Computed values

Zr solute at the Σ11 (113)/[1-10] symmetrical tilt grain boundary of bcc Mo (Γ = 1/0.99 atoms/nm²) was studied in r2SCAN (remark: this method missed its lab check), where its ΔE_seg for the most stable segregation site, bulk Mo substitutional reference (negative = attractive) equals -1.62 eV.